PBEsol gives B2 titanium aluminide (Pm-3m) (remark: without LO-TO splitting) an ω<sub>max</sub>(Γ) of 323 1/cm.
HSE06 predicts that thortveitite-type indium disilicate (uniaxially strained by -2% along [001]) has a longest center-to-vertex distance in the O coordination polyhedron of 1.630 Å and an average transverse strain of 0.696 %.
r2SCAN predicts that cadmium tin arsenide (P-4m2) has a unit-cell parameter a of 4.278 Å, a c-axis length of 6.205 Å, a density of 5.572 g/cc and an average nearest-neighbor distance of 2.640 Å. In the lab, CdSnAs2 (chalcopyrite, I-42d) shows a density of 5.72 g/cm³.
RS-DDH+SOC predicts that Cs<sub>4</sub>GaI<sub>5</sub> (I4) has a theoretical E<sub>g</sub> (direct) of 5.284 eV.
PBEsol gives YPdZnGe2 (I-4m2) a wavenumber of the lowest-lying optical phonon at the Brillouin zone centre (negative if imaginary) of 55.52 1/cm, a phonon contribution to the basal-plane electrical resistivity at 300 K of 16.98 μΩ-cm, a phonon-limited resistivity along the c axis at 300 K of 22.36 μΩ-cm, an electron-phonon interaction constant lambda of 0.267 and an electron mean free path (EMFP) at 300 K of 12.52 nm.
PBEsol+DMFT gives CNTi<sub>2</sub> (I4<sub>1</sub>/amd) a maximum long-time d-shell magnetic moment in the paramagnetic phase of 0.012 μ_B, an instantaneous d-shell moment (maximum over sites) of 1.472 μ_B and a quasiparticle mass enhancement of 1.114.
r2SCAN gives Al4N2PAs (Cm) a theoretical band-gap energy of 0.00 eV.
PBEsol predicts that ordered LiHgP<sub>0.5</sub>Sb<sub>0.5</sub> (R3m) (under uniaxial strain of -1.5% in the [1-100] direction, other dimensions fixed) has a density of states N(E) averaged over approximately E<sub>F</sub> ± 0.2 eV of 0.096 states/eV per atom, an E<sub>strain</sub> of 1.183 meV/atom and a longitudinal stress in uniaxial tension (+) or compression (−) of -1.201 GPa.
r2SCAN predicts that stannite silver zinc tin sulfide (under biaxial strain of +1.5% in the (001) plane, other dimensions fixed) has an E<sub>strain</sub> of 3.960 meV/atom and a mean in-plane stress (negative in compression) of 1.788 GPa.
r2SCAN+D3(BJ) predicts that AlCdGaSSe<sub>2</sub>Te (P1) (remark: doubtful: it includes the strain energy of another functional's geometry) has a ΔH<sub>mix</sub> relative to CdGaAlSSe<sub>3</sub> (P1) and CdGaAlSTe<sub>3</sub> (P1) of 8.778 meV/atom.
r2SCAN gives La4Se3S3 (Pmc21) an E<sub>form</sub> of -2.44 eV per atom.
PBEsol+D3(BJ) gives Na2BaSrAs2 (P-4m2) (remark: doubtful) a ⟨ε<sub>∞</sub>⟩ of 6.793 and a long-wavelength index of refraction (isotropic average) of 2.606.